Computed values

With r2SCAN + T-matrix and Boltzmann transport, we obtain for As_{N} in BN (boron nitride) [No. 216] (defects of charge +2, ignoring scattering from mobile carriers) (remark: this method missed its lab check on dopants that give free carriers; the defect's scattering is probably a little low; rough, as its electronic state depends on the k-points; the force constants are rough) a lattice thermal conductivity κ_L (300 K, 1e17 defects/cm³) of 807 W/m-K, a κ_lat(300 K) at a defect concentration of 1×10¹⁸ cm⁻³ of 757 W/m-K, a lattice thermal conductivity at 300 K for a defect concentration of 1 × 10¹⁹ cm⁻³ of 551 W/m-K and a κ_ph (T = 300 K, N_def = 1 × 10²⁰ cm⁻³) of 227 W/m-K. With PBEsol (partly with r2SCAN force constants) + T-matrix and Boltzmann transport, we obtain for Zr_{C} in zinc blende silicon carbide (q = +2, off-site relaxation to a geometry resembling Zr_i + neighboring vacancy, w/o free-carrier scattering) (remark: the same calculation in r2SCAN missed its lab check on dopants that give free carriers; the defect's scattering is probably a little low; may not be converged in the phonon mesh; rough, as it's largely extrapolated to long waves; from a small supercell, whose images affect the defect strongly) a lattice thermal conductivity at 300 K for a defect concentration of 1 × 10²¹ cm⁻³ of 48.2 W/m-K. Calculations on Y on B's site in cubic BAs [F-43m] (neutral, Y relaxed off the site, like an interstitial beside a vacancy) with HSE06 (partly with r2SCAN force constants) + T-matrix and Boltzmann transport (remark: the same calculation in r2SCAN missed its lab check; from a small supercell, whose images affect the defect strongly) yield a lattice thermal conductivity κ_L (300 K, 1e17 defects/cm³) of 1560 W/m-K, a κ_lat(300 K) at a defect concentration of 1×10¹⁸ cm⁻³ of 1160 W/m-K, a lattice thermal conductivity at 300 K for a defect concentration of 1 × 10¹⁹ cm⁻³ of 389 W/m-K and a κ_ph (T = 300 K, N_def = 1 × 10²⁰ cm⁻³) of 97.9 W/m-K. Calculations on Moᵢ in Si (silicon) (defect conc. 1E20/cm³, charge 0) with PBEsol (partly with r2SCAN force constants) + T-matrix and Boltzmann transport (remark: the same calculation in r2SCAN missed its lab check; from a small supercell, whose images affect the defect strongly) yield a lattice contribution to thermal conductivity at 300 K including boundary scattering with L_b = 20 nm of 10.2 W/m-K, a lattice contribution to thermal conductivity at 300 K including boundary scattering with L_b = 100 nm of 17.5 W/m-K and a lattice contribution to thermal conductivity at 300 K including boundary scattering with L_b = 1000 nm of 28.1 W/m-K. With PBEsol (partly with r2SCAN force constants) + T-matrix and Boltzmann transport, we obtain for Alᵢ in diamond (carbon) (1×10²⁰ cm⁻³ of defects in the -1 charge state, neglecting phonon-carrier scattering) (remark: the same calculation in r2SCAN missed its lab check on dopants that give free carriers; from a small supercell, whose images affect the defect strongly) a lattice contribution to thermal conductivity at 300 K including boundary scattering with L_b = 20 nm of 53.4 W/m-K, a lattice contribution to thermal conductivity at 300 K including boundary scattering with L_b = 100 nm of 117 W/m-K and a lattice contribution to thermal conductivity at 300 K including boundary scattering with L_b = 1000 nm of 213 W/m-K. Calculations on Ge_{Al} in α-alumina (charge state +1, free-carrier scattering neglected, defect concentration 1 × 10²⁰ cm⁻³, directionally averaged) with PBEsol (partly with r2SCAN force constants) + T-matrix and Boltzmann transport (remark: the same calculation in r2SCAN missed its lab check on dopants that give free carriers; the defect's scattering is probably a little low) yield a lattice contribution to thermal conductivity at 300 K including boundary scattering with L_b = 20 nm of 11.5 W/m-K, a lattice contribution to thermal conductivity at 300 K including boundary scattering with L_b = 100 nm of 18.5 W/m-K and a lattice contribution to thermal conductivity at 300 K including boundary scattering with L_b = 1000 nm of 26.8 W/m-K. With r2SCAN + T-matrix and Boltzmann transport, we obtain for P on N's site in beta-Si3N4 [P63/m] (6h N site, neutral, P relaxed off the site, 1e20 defects/cm³) (remark: this method missed its lab check; may not be converged in the phonon mesh; this method makes the pure crystal's conductivity far too high) a phonon thermal conductivity normal to the c-axis at 300 K of 81.9 W/m-K and a lattice contribution to the thermal conductivity in the c direction at 300 K of 149 W/m-K. Calculations on W_{Ga} in GaN (gallium nitride) (charge state +3, free-carrier scattering neglected, defect concentration 1 × 10²⁰ cm⁻³, directionally averaged) with r2SCAN + T-matrix and Boltzmann transport (remark: this method missed its lab check on dopants that give free carriers) yield a LTC at 300 K with the defect modelled solely by its mass difference ΔM of 115 W/m-K. With PBEsol (partly with r2SCAN force constants) + T-matrix and Boltzmann transport, we obtain for Be_{Al} in AlN (aluminum nitride) (charge state -1, free-carrier scattering neglected, defect concentration 1 × 10²⁰ cm⁻³, directionally averaged) (remark: the same calculation in r2SCAN missed its lab check on dopants that give free carriers; the defect's scattering is probably a little low) a κ_L (300 K, defect IFC perturbation only) of 238 W/m-K. Calculations on a vacancy on O's site in ZnInGaO₄ (indium gallium zinc oxide) [No. 160] (1×10²⁰ cm⁻³ neutral defects on Ga1Zn3-coordinated oxygen sites of the ordered structure) with HSE06 (partly with r2SCAN force constants) + T-matrix and Boltzmann transport (remark: the same calculation in r2SCAN missed its lab check; the real, disordered material conducts heat much less well; a lower structure may have been missed; this charge state may not be the stable one) yield a phonon thermal conductivity normal to the c-axis at 300 K of 21.7 W/m-K and a lattice contribution to the thermal conductivity in the c direction at 300 K of 15.7 W/m-K. Calculations on C_{O} in monoclinic hafnium oxide [No. 14] (3-fold O site, q = -2, 1e20 cm⁻³ defects, no phonon-carrier scattering, isotropic average) with PBEsol (partly with r2SCAN force constants) + T-matrix and Boltzmann transport (remark: the same calculation in r2SCAN missed its lab check on dopants that give free carriers; the host's anharmonic force constants fit less well than usual) yield a LTC at 300 K with the defect modelled solely by its mass difference ΔM of 13.1 W/m-K. Calculations on C on P's site in zinc-blende GaP [F-43m] (charge -1, no free-carrier scattering, 1e20 defects/cm³) with PBEsol (partly with r2SCAN force constants) + T-matrix and Boltzmann transport (remark: the same calculation in r2SCAN missed its lab check on dopants that give free carriers) yield a LTC at 300 K with the defect modelled solely by its mass difference ΔM of 90.3 W/m-K.